When a surface Cu atom (bonded to H and 9 Cu, and to Al of the adsorbate; 0.1 Å above the adsorbate-free surface's top heavy atom) beside intact adsorbed AlHMe2 on clean Cu(111) (coverage 1.14 per nm²) is calculated with r2SCAN+rVV10, the bond length Cu-H is 1.59 Å, the shortest bond length Cu-Cu is 2.51 Å, the longest bond length Cu-Cu is 2.56 Å and the bond length Cu-Al (to the adsorbate) is 2.49 Å.